DFT results

Ga4SnS7 in Pc, N on S's site, site 2a at 0.22 0.24 0.93, in the growth that favours it most | r2SCAN with HSE06 band edges (remark: further charges may be stable) | E$_f$(q = 0, E$_F$ = E$_{VBM}$): 2.33 eV | E$_f$(q = -1, E$_F$ = E$_{VBM}$): 3.10 eV
(010) Co2 Ge3 Y3 surface in Cmcm, #63, top layer 2 Y, then 2 Ge | DFT-r2SCAN | sphere-integrated magnetic moment of the topmost cobalt atoms: 1.40 μ_B
Cu1 In1 S1 Se1 in Cc, #9, F$_{S}$ center | r2SCAN with HSE06 band edges | (0/+1) defect level above the top of the valence band: 0.99 eV | (0/+1) defect level below the bottom of the conduction band: 0.01 eV
barium chromate(V) in C2, #5, (001) surface, top layer Ba, then 3 O | r2SCAN+U | outward displacement of the outermost Ba atoms relative to the slab centre: -0.15 Å
LaVO4 in P21/c, Cl on O's site, site 4e at 0.34 0.61 0.02 | r2SCAN with HSE06 band edges | N$_{unpaired}$ (q = +1): 0.00 | N$_{unpaired}$ (q = 0): 1
Ca2ZnAsN in P21/m, (001) surface, ending in Ca over As, from the bulk band edges | DFT-r2SCAN | electron affinity χ: 1.41 eV
(001) Co1 O10 P2 V2 surface in P2$_1$/c, #14, top layer O, then half a layer of P and 2 O, from the bulk band edges | DFT-HSE06 | electron affinity χ: 4.78 eV
Sr2Sb2O2S3 in C2/m, (20-1) surface, ending in S over Sb, from the bulk band edges | DFT-r2SCAN | electron affinity χ: 3.19 eV
(10$\bar{1}$) Se1 Sr4 Te3 surface in P2/c, #13, top layer Se1 Sr4 Te3, then Se1 Sr4 Te3 | r2SCAN+rVV10 | outward displacement of the outermost Sr atoms relative to the slab centre: -0.09 Å | outward displacement of the outermost Te atoms relative to the slab centre: 0.10 Å | outward displacement of the outermost Se atoms relative to the slab centre: -0.10 Å
C$_{14}$H$_{11}$LiO$_4$ in P$\bar{1}$, #2, N$_{O}$ center, Wyckoff 2i, x = 0.47, y = 0.93, z = 0.12, at equilibrium with the decomposition phases | r2SCAN+rVV10 with HSE06 band edges | E$_f$(q = +1, E$_F$ = E$_{VBM}$): 3.21 eV | E$_f$(q = 0, E$_F$ = E$_{VBM}$): 2.67 eV | E$_f$(q = -1, E$_F$ = E$_{VBM}$): 4.83 eV
S1 Sc2 Si1 in Cmcm, #63 | DFT-r2SCAN | formation energy from the elements: -1.50 eV atom⁻¹
In2 O1 Y4 in P2$_1$/m, #11, v$_{O}^{×}$ center, O-rich limit | DFT-r2SCAN | formation energy of the unrelaxed defect: 6.77 eV | change in net magnetisation: -0.2 μ_B
tetragonal BiOCl in P4/nmm, N on O's site | r2SCAN+rVV10 with HSE06 band edges | spectral width of the emission at T = 300 K (e⁻ capture, initial q = 0): 0.47 eV
c-indium oxide, Sn$_{In}$–C$_{O}$ | DFT-r2SCAN (remark: C_O–Sn_In(+5) may not be converged) | (+2/+5) defect level above the top of the valence band: 1.28 eV
ScZrAu2Ga2 in P-6m2, (0001) surface, ending in Au over Ga | DFT-r2SCAN | vacuum work function: 4.92 eV
hexagonal gallium nitride, F$_{i}$–Li$_{Ga}$ | DFT-HSE06 (remark: Li_Ga–F_i(+1) can rearrange into a lower defect; Li_Ga–F_i(0) can rearrange into a lower defect; Li_Ga–F_i can rearrange into a lower defect) | (0/+1) defect level above the top of the valence band: 0.38 eV | (0/+1) defect level below the bottom of the conduction band: 2.81 eV
CaZnOS in P63mc, N on O's site | DD-RSH-CAM | (0/+1) defect level above the top of the valence band: 1.29 eV | (0/+1) defect level below the bottom of the conduction band: 3.68 eV | (-1/0) defect level above the top of the valence band: 2.80 eV | (-1/0) defect level below the bottom of the conduction band: 2.17 eV
ilmenite-type zinc metatitanate, oxygen vacancy migration, ion charge: -2, path: the easiest | HSE06 on a learned potential's paths | activation barrier for hopping: 0.74 eV
cubic scandium oxide in Ia$\bar{3}$, #206, Zr$_{Sc}$–N$_{O}$ | DFT-HSE06 (remark: N_O–Zr_Sc(+5) has rearranged away from the named sites; N_O–Zr_Sc(+5) may not be converged) | (+3/+5) defect level above the top of the valence band: 1.03 eV | (+3/+5) defect level below the bottom of the conduction band: 4.66 eV
mattagamite (cobalt ditelluride), (010) surface, top layer Te, then Co | DFT-r2SCAN | vacuum work function: 4.66 eV
Co1 Pb3 Zr5 in P6$_3$/mcm, #193, v$_{Co}^{×}$ center, Co-rich limit | DFT-r2SCAN | defect formation enthalpy ΔH$_f$: 0.25 eV
(1$\bar{1}$1) HZO surface in P$\bar{1}$, #2, top layer O, then O and O | DFT-r2SCAN | outward displacement of the outermost O atoms relative to the slab centre: -0.01 Å
Au3 Bi4 La3 in I$\bar{4}$3d, #220, Bi$_{i}$ center, in the growth environment that most promotes this defect | r2SCAN+rVV10 with HSE06 band edges | ΔH$_f$ (E$_F$ = E$_{VBM}$ + E$_g$/2): 3.06 eV
pyrochlore scandium disilicate, v$_{Sc}$ center | r2SCAN with HSE06 band edges | (-3/-2) defect level above the top of the valence band: 1.57 eV | (-3/-2) defect level below the bottom of the conduction band: 4.11 eV